Task: estimate the HSE06 ΔSCF on r2SCAN+rVV10 geometries result for an F atom (bonded to Al of the surface; accepting an H bond from O) of reacted HF (split into F (on Al) and H2O (with OH from the slab, with no bond to the surface)) on hydroxylated α-Al2O3(0001), with 5.1 terminal OH and 5.1 bridging OH per nm² (coverage 0.73 per nm²) (remark: not checked against measurements; other products may be lower).
Answer: F 1s binding energy shift relative to F bonded to H in gas-phase HF -3.33 eV

Q: What does HSE06 ΔSCF on r2SCAN+rVV10 geometries give for an F atom (in F4Ta; bonded to Ta, and to Hf of the surface; F-Ta 2.13 Å, F-surface Hf 2.08 Å) of reacted TaF5 (split into F4Ta (on Hf and O) and F (on Hf)) on bare m-HfO2(-111) surface (coverage 0.76 per nm²) (remark: not checked against measurements; other products may be lower)?
A: The E_B(F 1s) minus mean E_B of the 5 F bonded to Ta in gaseous TaF5 is -2.81 eV.